First-principles data

With DFT (r2SCAN), we obtain for Ca2ZnGa (P4/mmm) a plasma frequency of 4.67 eV, a rms Fermi velocity of 6.61 ×10⁵ m/s, a resistivity times mean free path of 16.2 ×10⁻¹⁶ Ω m², a lowest plasma frequency of 3.93 eV, a highest plasma frequency of 5.88 eV and a resistivity times mean free path along best axis of 11.5 ×10⁻¹⁶ Ω m².
Calculations on Al7Au3Lu (R-3c) with DFT (r2SCAN) yield a plasma frequency of 3.52 eV, a rms Fermi velocity of 6.80 ×10⁵ m/s, a resistivity times mean free path of 28.6 ×10⁻¹⁶ Ω m², a lowest plasma frequency of 2.15 eV, a highest plasma frequency of 4.03 eV and a resistivity times mean free path along best axis of 22.5 ×10⁻¹⁶ Ω m².